Calculated properties

Hg3BeMg2Te6 (space group P3m1) by PET-OMat-S (machine-learned potential) (remark: without LO-TO splitting) => ω_max(Γ) 452 cm⁻¹
Hf2SnS2Se4 (space group P3m1), +3% biaxial strain in the (0001) plane by r2SCAN+D3(BJ) (remark: without LO-TO splitting) => ω_max(Γ) 311 cm⁻¹
HgNiYGe2 (space group I-4m2), lattice parameters set to YNiHgSi2 values by PBEsol (remark: without LO-TO splitting) => ω_max(Γ) 326 cm⁻¹
cubic SnCo2Nb by MACE-MPA-0 (machine-learned potential) (remark: without LO-TO splitting) => ω_max(Γ) 208 cm⁻¹
Mo2ZrO8 (space group C2/m) by rVV10 (remark: without LO-TO splitting) => ω_max(Γ) 955 cm⁻¹
Al (space group P6/mmm) by HSE06 (remark: without LO-TO splitting) => ω_max(Γ) 321 cm⁻¹
AlInHgTe4 (space group I-4) by PET-MAD-S 1.6 (machine-learned potential) (remark: without LO-TO splitting) => ω_max(Γ) 311 cm⁻¹
TaInSe4 (space group P2/c) by SevenNet-l3i5 (machine-learned potential) (remark: without LO-TO splitting) => ω_max(Γ) 220 cm⁻¹
Ga3In3As4Sb2 (space group P3m1) by PBEsol (remark: without LO-TO splitting) => ω_max(Γ) 251 cm⁻¹
AuPd2Zr (space group I4/mmm), at a pressure of 5 GPa by PBEsol (remark: without LO-TO splitting) => ω_max(Γ) 193 cm⁻¹
CdCu4Ca (space group F-43m) by PBEsol (remark: without LO-TO splitting) => ω_max(Γ) 260 cm⁻¹
SnGe2O6 (space group P-31m) by r2SCAN+D3(BJ) (remark: without LO-TO splitting) => ω_max(Γ) 762 cm⁻¹